Simulation summary

[PET-OMat-S (machine-learned potential)] Cs2Hg2Sb2Se3S3 in Cm (remark: doubtful: the cell and its end members may not have kept one structure): energy of mixing from CsHgSbSe3 and CsHgSbS3 in the Cmc21 structure = 12.48 meV/atom